Relaxed structures from a DFT study of interstitial Cu at the P core of the Lomer edge dislocation in GaP (F-43m)

They can include metastable forms and reference structures, such as a clean host or a free molecule. Learned potentials proposed many of the starting structures, and made any amorphous part.

The defect in the dipole's cell (CuGa280P280, charge +1), relaxed in r2SCAN:
561
Lattice="19.1433 -19.3605 -1.9294 19.1434 19.3605 1.9258 0 0 15.4207" pbc="T T T"
Ga 31.322 -6.164 -0.055
Ga 19.179 -17.298 -0.004
P 17.377 -15.86 -0.004
P 21.192 -15.916 -0.005
Ga 19.668 -11.77 -0.004
Ga 23.506 -11.805 -0.005
Ga 15.915 -11.677 -0.002
Ga 12.151 -11.516 0.002
P 25.499 -10.458 -0.006
P 21.602 -10.39 -0.003
P 10.211 -10.259 0.003
P 14.081 -10.265 -0.002
P 17.823 -10.338 -0.004
Ga 8.287 -6.425 0.005
Ga 12.126 -6.423 -0.001
Ga 15.882 -6.31 -0.006
Ga 19.608 -6.226 -0.002
Ga 23.477 -6.203 0.002
Ga 27.443 -6.116 -0.009
P 10.208 -5.174 0.001
P 6.461 -5.026 0.006
P 13.955 -5.023 -0.004
P 17.665 -4.842 0
P 21.475 -4.828 0.004
P 25.375 -4.77 0.015
P 33.365 -4.797 -0.01
P 29.412 -4.719 -0.021
Ga 8.983 -1.203 0.001
Ga 11.414 -1.205 -0.002
Ga 5.32 -0.79 0
Ga 15.087 -0.791 -0.001
Ga 1.474 -0.713 -0.002
Ga 18.936 -0.712 0.001
Ga 22.812 -0.666 0.005
Ga 35.885 -0.669 -0.007
Ga 31.963 -0.597 0.002
Ga 26.707 -0.543 0.012
Cu 30.054 -3.665 1.847
P 18.803 -18.642 1.925
Ga 21.406 -14.55 1.923
Ga 17.593 -14.506 1.924
P 23.414 -13.204 1.922
P 19.55 -13.136 1.923
P 15.837 -13 1.926
Ga 10.21 -8.972 1.93
Ga 14.078 -8.975 1.926
Ga 17.834 -8.999 1.923
Ga 21.615 -8.998 1.925
Ga 25.504 -9.019 1.921
P 8.275 -7.711 1.932
P 12.147 -7.71 1.927
P 15.95 -7.624 1.923
P 19.698 -7.594 1.926
P 23.541 -7.613 1.927
P 27.43 -7.566 1.917
Ga 10.195 -3.902 1.929
Ga 6.564 -3.719 1.936
Ga 13.838 -3.716 1.922
Ga 17.457 -3.488 1.926
Ga 21.254 -3.453 1.93
Ga 25.157 -3.36 1.94
Ga 33.568 -3.392 1.915
P 8.452 -2.442 1.927
P 11.947 -2.444 1.927
P 4.919 -2.127 1.928
P 15.49 -2.127 1.928
P 19.259 -2.059 1.931
P 23.084 -2.024 1.936
P 31.675 -1.963 1.903
P 35.614 -2.032 1.923
Ga 7.866 1.83 1.925
Ga 12.535 1.826 1.928
Ga 3.893 2.016 1.925
Ga 16.511 2.013 1.929
Ga 20.369 2.065 1.929
Ga 34.544 2.123 1.921
Ga 24.135 2.152 1.921
Ga 27.698 2.567 1.937
Ga 30.995 2.554 1.935
P 10.205 2.981 1.926
P 5.998 3.326 1.923
P 14.408 3.32 1.93
P 18.357 3.442 1.932
P 22.163 3.515 1.931
P 25.754 3.771 1.933
P 32.941 3.759 1.927
P 29.351 4.113 1.931
Ga 8.275 7.418 1.923
Ga 12.143 7.415 1.923
Ga 16.057 7.546 1.927
Ga 19.892 7.589 1.932
Ga 23.646 7.685 1.933
Ga 27.414 7.845 1.932
P 10.211 8.878 1.922
P 14.069 8.891 1.921
P 17.96 8.964 1.929
P 21.738 9.02 1.933
P 25.484 9.095 1.933
Ga 23.679 13.046 1.934
Ga 16.113 13.139 1.921
Ga 19.963 13.13 1.929
P 18.098 14.526 1.926
P 21.901 14.516 1.929
P 26.919 -1.799 1.971
Ga 29.15 -1.887 3.254
Ga 23.506 -11.805 3.85
P 25.499 -10.457 3.849
Ga 27.426 -6.111 3.836
P 33.371 -4.784 3.849
P 29.403 -4.69 3.8
Ga 31.973 -0.594 3.835
Ga 10.219 10.331 3.849
Ga 14.072 10.327 3.849
P 12.159 11.782 3.837
Ga 19.178 -17.299 3.853
P 17.377 -15.86 3.854
P 21.191 -15.917 3.851
Ga 19.667 -11.77 3.851
Ga 15.915 -11.677 3.853
Ga 12.151 -11.515 3.857
P 21.602 -10.39 3.852
P 10.211 -10.259 3.858
P 14.081 -10.265 3.854
P 17.823 -10.338 3.852
Ga 8.286 -6.425 3.861
Ga 12.125 -6.424 3.854
Ga 15.88 -6.31 3.85
Ga 19.604 -6.228 3.854
Ga 23.469 -6.207 3.856
Ga 31.335 -6.152 3.854
P 10.208 -5.174 3.856
P 6.461 -5.026 3.862
P 13.954 -5.023 3.851
P 17.662 -4.842 3.854
P 21.47 -4.829 3.855
P 25.36 -4.769 3.857
Ga 8.982 -1.203 3.858
Ga 11.412 -1.205 3.854
Ga 5.321 -0.79 3.857
Ga 15.082 -0.791 3.855
Ga 1.476 -0.713 3.855
Ga 18.923 -0.712 3.859
Ga 22.776 -0.666 3.862
Ga 35.89 -0.668 3.851
Ga 26.562 -0.481 3.892
P 7.425 0.508 3.852
P 12.98 0.502 3.858
P 3.524 0.67 3.853
P 16.879 0.669 3.859
P 20.734 0.726 3.861
P 34.078 0.802 3.853
P 24.532 0.867 3.888
P 28.203 1.285 3.864
P 30.464 1.268 3.859
Ga 10.206 4.455 3.853
Ga 6.161 4.715 3.852
Ga 14.248 4.71 3.857
Ga 18.148 4.807 3.86
Ga 21.959 4.865 3.863
Ga 25.657 5.087 3.862
Ga 33.044 5.081 3.853
Ga 29.353 5.356 3.858
P 8.251 5.968 3.852
P 12.163 5.966 3.853
P 16.142 6.149 3.858
P 20.003 6.226 3.862
P 23.721 6.365 3.862
P 27.42 6.566 3.86
P 31.286 6.566 3.855
Ga 17.954 10.355 3.857
Ga 21.729 10.358 3.861
Ga 25.485 10.384 3.861
P 16.032 11.738 3.853
P 23.613 11.732 3.861
P 19.868 11.762 3.857
Ga 18.305 15.901 3.853
Ga 22.097 15.872 3.856
P 20.294 17.298 3.853
Ga 29.384 -3.233 5.728
P 18.792 -18.645 5.78
Ga 21.405 -14.551 5.778
Ga 17.593 -14.506 5.782
P 23.414 -13.204 5.777
P 19.55 -13.136 5.779
P 15.838 -12.999 5.781
Ga 10.21 -8.971 5.786
Ga 14.077 -8.975 5.781
Ga 17.832 -8.999 5.779
Ga 21.612 -9 5.78
Ga 25.499 -9.022 5.777
P 8.275 -7.71 5.788
P 12.147 -7.71 5.783
P 15.949 -7.624 5.779
P 19.696 -7.595 5.782
P 23.537 -7.615 5.782
P 27.423 -7.561 5.769
Ga 10.195 -3.901 5.784
Ga 6.56 -3.718 5.791
Ga 13.841 -3.715 5.777
Ga 17.467 -3.488 5.782
Ga 21.278 -3.456 5.782
Ga 25.201 -3.369 5.785
Ga 33.504 -3.383 5.777
P 8.45 -2.442 5.783
P 11.949 -2.445 5.783
P 4.912 -2.128 5.783
P 15.497 -2.128 5.783
P 19.275 -2.062 5.784
P 23.119 -2.026 5.784
P 35.576 -2.032 5.776
P 27.081 -1.899 5.784
P 31.599 -1.933 5.783
Ga 7.865 1.83 5.781
Ga 12.535 1.825 5.785
Ga 3.892 2.016 5.781
Ga 16.511 2.013 5.787
Ga 20.369 2.064 5.792
Ga 34.544 2.123 5.779
Ga 24.125 2.162 5.824
Ga 27.697 2.572 5.785
Ga 30.998 2.558 5.778
P 10.205 2.98 5.782
P 5.998 3.326 5.779
P 14.409 3.32 5.786
P 18.358 3.442 5.789
P 22.157 3.521 5.801
P 25.752 3.774 5.794
P 32.943 3.762 5.782
P 29.353 4.114 5.788
Ga 8.275 7.419 5.779
Ga 12.143 7.416 5.781
Ga 16.056 7.548 5.785
Ga 19.892 7.589 5.79
Ga 23.646 7.685 5.791
Ga 27.415 7.845 5.787
P 10.211 8.879 5.778
P 14.068 8.894 5.78
P 17.96 8.965 5.787
P 21.738 9.021 5.79
P 25.484 9.095 5.789
Ga 23.679 13.046 5.79
Ga 16.113 13.141 5.783
Ga 19.964 13.13 5.786
P 18.099 14.527 5.781
P 21.901 14.516 5.784
Ga 19.173 -17.301 7.707
P 17.371 -15.865 7.708
P 21.188 -15.919 7.705
Ga 19.667 -11.77 7.706
Ga 23.504 -11.806 7.705
Ga 15.914 -11.677 7.709
Ga 12.151 -11.515 7.713
P 25.497 -10.459 7.704
P 21.601 -10.39 7.707
P 10.212 -10.257 7.714
P 14.081 -10.264 7.71
P 17.822 -10.338 7.708
Ga 8.285 -6.424 7.716
Ga 12.125 -6.423 7.71
Ga 15.881 -6.309 7.706
Ga 19.604 -6.227 7.71
Ga 23.46 -6.212 7.71
Ga 27.386 -6.126 7.697
Ga 31.318 -6.128 7.695
P 10.207 -5.174 7.712
P 6.458 -5.026 7.717
P 13.955 -5.023 7.707
P 17.664 -4.842 7.71
P 21.472 -4.828 7.711
P 25.354 -4.772 7.71
P 33.351 -4.78 7.705
P 29.349 -4.651 7.688
Ga 8.983 -1.203 7.713
Ga 11.414 -1.205 7.709
Ga 5.316 -0.79 7.712
Ga 15.091 -0.792 7.71
Ga 1.467 -0.714 7.71
Ga 18.945 -0.715 7.713
Ga 22.826 -0.669 7.716
Ga 35.874 -0.673 7.706
Ga 26.755 -0.578 7.721
Ga 31.939 -0.584 7.707
P 7.423 0.506 7.707
P 12.986 0.5 7.713
P 3.518 0.668 7.708
P 16.893 0.666 7.714
P 20.763 0.717 7.716
P 24.634 0.805 7.724
P 34.058 0.793 7.707
P 28.226 1.285 7.712
P 30.47 1.28 7.71
Ga 10.206 4.453 7.709
Ga 6.16 4.714 7.707
Ga 14.249 4.708 7.713
Ga 18.15 4.806 7.717
Ga 21.958 4.866 7.729
Ga 25.661 5.09 7.721
Ga 33.045 5.082 7.709
Ga 29.355 5.357 7.715
P 8.251 5.967 7.707
P 12.163 5.964 7.709
P 16.143 6.148 7.714
P 20.003 6.227 7.721
P 23.722 6.365 7.72
P 27.423 6.569 7.717
P 31.287 6.567 7.712
Ga 10.21 10.329 7.705
Ga 14.077 10.322 7.712
Ga 17.954 10.355 7.714
Ga 21.729 10.359 7.718
Ga 25.485 10.385 7.717
P 16.031 11.737 7.711
P 23.613 11.733 7.717
P 12.157 11.775 7.711
P 19.867 11.762 7.714
Ga 18.279 15.903 7.707
Ga 22.087 15.873 7.712
P 20.278 17.297 7.708
P 18.789 -18.646 9.635
Ga 21.404 -14.552 9.632
Ga 17.593 -14.506 9.634
P 23.412 -13.206 9.631
P 19.549 -13.136 9.633
P 15.837 -13 9.637
Ga 10.21 -8.97 9.642
Ga 14.078 -8.974 9.637
Ga 17.833 -8.999 9.634
Ga 21.611 -9 9.636
Ga 25.494 -9.026 9.632
P 8.274 -7.71 9.643
P 12.147 -7.709 9.638
P 15.95 -7.624 9.634
P 19.696 -7.594 9.637
P 23.536 -7.614 9.639
P 27.419 -7.565 9.628
Ga 10.196 -3.9 9.639
Ga 6.559 -3.717 9.646
Ga 13.845 -3.714 9.633
Ga 17.476 -3.487 9.637
Ga 21.296 -3.455 9.64
Ga 25.233 -3.379 9.643
Ga 33.475 -3.383 9.634
Ga 29.352 -3.24 9.624
P 8.45 -2.442 9.638
P 11.951 -2.444 9.638
P 4.908 -2.129 9.639
P 15.503 -2.128 9.639
P 19.288 -2.063 9.64
P 23.148 -2.031 9.642
P 35.557 -2.035 9.634
P 27.151 -1.927 9.647
P 31.553 -1.933 9.633
Ga 7.864 1.829 9.636
Ga 12.54 1.823 9.639
Ga 3.889 2.014 9.636
Ga 16.52 2.01 9.641
Ga 20.385 2.058 9.644
Ga 34.535 2.116 9.637
Ga 27.702 2.561 9.642
Ga 31.001 2.558 9.639
P 10.206 2.978 9.636
P 5.996 3.324 9.633
P 14.414 3.317 9.64
P 18.37 3.436 9.642
P 22.186 3.499 9.648
P 25.76 3.767 9.646
P 32.943 3.763 9.637
P 29.353 4.111 9.642
Ga 8.273 7.416 9.634
Ga 12.142 7.414 9.636
Ga 16.058 7.545 9.641
Ga 19.89 7.592 9.646
Ga 23.648 7.686 9.646
Ga 27.416 7.847 9.644
P 10.208 8.878 9.632
P 14.068 8.89 9.638
P 17.958 8.966 9.643
P 21.738 9.021 9.646
P 25.485 9.096 9.645
Ga 23.676 13.048 9.645
Ga 16.104 13.143 9.637
Ga 19.956 13.132 9.64
P 18.088 14.529 9.636
P 21.895 14.516 9.639
Ga 24.167 2.121 9.654
P 29.353 -4.662 11.549
Ga 19.177 -17.3 11.561
P 17.375 -15.862 11.56
P 21.191 -15.918 11.56
Ga 19.667 -11.77 11.561
Ga 23.503 -11.808 11.559
Ga 15.914 -11.678 11.564
Ga 12.151 -11.515 11.568
P 25.496 -10.462 11.558
P 21.601 -10.39 11.563
P 10.212 -10.259 11.569
P 14.081 -10.265 11.564
P 17.822 -10.338 11.562
Ga 8.285 -6.423 11.571
Ga 12.126 -6.422 11.565
Ga 15.883 -6.309 11.561
Ga 19.607 -6.225 11.565
Ga 23.465 -6.209 11.568
Ga 27.389 -6.133 11.561
Ga 31.319 -6.137 11.554
P 10.208 -5.174 11.567
P 6.458 -5.025 11.572
P 13.956 -5.023 11.562
P 17.666 -4.841 11.565
P 21.476 -4.828 11.568
P 25.363 -4.771 11.574
P 33.347 -4.779 11.561
Ga 8.984 -1.202 11.567
Ga 11.415 -1.204 11.563
Ga 5.315 -0.791 11.566
Ga 15.094 -0.792 11.565
Ga 1.465 -0.715 11.565
Ga 18.951 -0.715 11.568
Ga 22.839 -0.673 11.574
Ga 35.869 -0.674 11.563
Ga 26.79 -0.595 11.593
Ga 31.921 -0.594 11.57
P 7.423 0.506 11.562
P 12.988 0.499 11.568
P 3.517 0.668 11.563
P 16.897 0.665 11.569
P 20.772 0.715 11.571
P 24.655 0.791 11.577
P 34.05 0.786 11.563
P 28.231 1.286 11.573
P 30.473 1.283 11.571
Ga 10.206 4.451 11.562
Ga 6.159 4.712 11.561
Ga 14.251 4.706 11.566
Ga 18.155 4.802 11.568
Ga 21.964 4.86 11.569
Ga 25.664 5.086 11.572
Ga 33.043 5.081 11.566
Ga 29.356 5.353 11.57
P 8.25 5.964 11.56
P 12.163 5.961 11.562
P 16.148 6.141 11.565
P 20.008 6.222 11.57
P 23.725 6.363 11.571
P 27.425 6.566 11.57
P 31.286 6.566 11.566
Ga 10.207 10.326 11.558
Ga 14.069 10.33 11.559
Ga 17.95 10.356 11.569
Ga 21.727 10.36 11.572
Ga 25.484 10.386 11.572
P 16.026 11.74 11.565
P 23.611 11.734 11.572
P 12.142 11.791 11.552
P 19.864 11.764 11.568
Ga 18.266 15.904 11.565
Ga 22.081 15.873 11.567
P 20.269 17.296 11.563
P 18.8 -18.643 13.489
Ga 21.406 -14.551 13.488
Ga 17.593 -14.506 13.488
P 23.414 -13.204 13.487
P 19.55 -13.136 13.488
P 15.837 -13 13.492
Ga 10.21 -8.972 13.496
Ga 14.078 -8.975 13.491
Ga 17.834 -8.999 13.489
Ga 21.614 -8.999 13.491
Ga 25.498 -9.026 13.485
P 8.275 -7.711 13.498
P 12.147 -7.71 13.492
P 15.95 -7.624 13.489
P 19.697 -7.594 13.491
P 23.54 -7.614 13.494
P 27.421 -7.572 13.486
Ga 10.197 -3.9 13.494
Ga 6.56 -3.717 13.501
Ga 13.845 -3.714 13.488
Ga 17.475 -3.486 13.493
Ga 21.295 -3.454 13.498
Ga 25.238 -3.374 13.511
Ga 33.485 -3.387 13.496
Ga 29.38 -3.285 13.521
P 8.451 -2.442 13.493
P 11.951 -2.444 13.493
P 4.911 -2.128 13.494
P 15.502 -2.128 13.494
P 19.287 -2.063 13.497
P 23.145 -2.031 13.502
P 35.564 -2.036 13.49
P 27.155 -1.928 13.528
P 31.564 -1.942 13.495
Ga 7.865 1.829 13.49
Ga 12.538 1.824 13.493
Ga 3.891 2.015 13.49
Ga 16.517 2.011 13.495
Ga 20.38 2.06 13.495
Ga 24.15 2.135 13.491
Ga 34.542 2.12 13.488
Ga 27.702 2.563 13.504
Ga 31.001 2.553 13.508
P 10.205 2.978 13.491
P 5.997 3.325 13.488
P 14.412 3.318 13.495
P 18.366 3.438 13.497
P 22.175 3.507 13.494
P 25.758 3.767 13.498
P 32.943 3.761 13.494
P 29.355 4.11 13.498
Ga 8.272 7.414 13.487
Ga 12.142 7.411 13.487
Ga 16.06 7.541 13.488
Ga 19.893 7.588 13.496
Ga 23.648 7.685 13.498
Ga 27.415 7.846 13.497
P 10.208 8.873 13.484
P 14.071 8.883 13.479
P 17.96 8.962 13.493
P 21.739 9.02 13.498
P 25.484 9.095 13.498
Ga 23.675 13.048 13.5
Ga 16.102 13.144 13.492
Ga 19.955 13.133 13.495
P 18.086 14.529 13.493
P 21.894 14.516 13.495
P 7.425 0.507 15.417
P 12.984 0.501 15.423
P 3.523 0.67 15.418
P 16.887 0.668 15.424
P 20.753 0.721 15.425
P 24.605 0.825 15.415
P 34.07 0.797 15.412
P 28.224 1.284 15.43
P 30.472 1.264 15.431
Ga 10.206 4.453 15.418
Ga 6.16 4.714 15.416
Ga 14.249 4.708 15.421
Ga 18.149 4.806 15.422
Ga 21.96 4.863 15.421
Ga 25.66 5.086 15.425
Ga 33.044 5.08 15.421
Ga 29.354 5.355 15.425
P 8.251 5.967 15.417
P 12.163 5.964 15.417
P 16.143 6.147 15.421
P 20.004 6.225 15.424
P 23.722 6.364 15.426
P 27.421 6.567 15.424
P 31.286 6.566 15.421
Ga 10.211 10.322 15.409
Ga 14.082 10.311 15.402
Ga 17.955 10.352 15.42
Ga 21.729 10.358 15.426
Ga 25.485 10.385 15.426
P 16.032 11.733 15.415
P 23.613 11.732 15.426
P 12.166 11.753 15.387
P 19.867 11.762 15.422
Ga 18.272 15.903 15.421
Ga 22.084 15.873 15.422
P 20.274 17.296 15.419
